DFT results

* Cr3Ni5 in Cmmm: revTPSS (remark: doubtful) ΔE_f 0.03 eV/atom